Computed values

With harmonic transition-state theory on r2SCAN+rVV10//rev-vdW-DF2, we obtain for the surface reaction Al(acac)I2(ads) → AlI2(ads) + acac(ads) on CoAl(110) with Al/Co termination (acac: acetylacetonate) (remark: the same calculation in rev-vdW-DF2 missed its lab check on barriers; an adsorbate has partly split; the program warned about an electronic state; the barrier may be far too high, as the path may not begin at the reactant's lowest pose; the slab's lower magnetic state isn't used) a log10(k1/s⁻¹), forward step, T = 200 °C of -5.1, a log10(k1/s⁻¹), forward step, T = 300 °C of -2.3 and a log10(k1/s⁻¹), forward step, T = 400 °C of -0.2.